Simulation summary

Compound & Space group & Functional & V/N [A^3/atom] \\
\hline
SrSn2O5 & Pnma & r2SCAN+rVV10 & 12.9 \\
Cr2VO5 & P-1 & r2SCAN+U & 9.8 \\
La3BiS3 & R3c & r2SCAN+rVV10 & 26.3 \\
SnC (tin carbide) & R-3m & r2SCAN+rVV10 & 16.5 \\